Formula  Symmetry  System  Method  Remark  Result
HfO2  Pca21  N on O's site next to Zr on Hf's site, charge 0, spin 1/2, on the O site with 3 Hf at a mean 2.10 Å, about C1 symmetry, nucleus: O with 1 Zr at 2.04 Å and 2 Hf at 2.13 to 2.16 Å, 2.68 Å from the atom with the most spin  r2SCAN on HSE06 geometries  the electron may be partly the host's own  e²qQ/h for ¹⁷O 1.61 MHz; Voronoi spin population of the atom 0.046 electrons
α-cristobalite SiO$_2$(101) with a single-silanol density of 4.9 nm⁻²  -  band of the wag of CH2 bonded to C and N (mixed with the umbrella of CH3 bonded to C; 4 modes per cell) at the reacting site after the step O-H* + Hf(NEt2)4 → O-Hf(NEt2)3* + HNEt2, cell area 1.6 nm²  r2SCAN+rVV10  the product may have lower forms  relative contribution of the named vibration to the band 55 %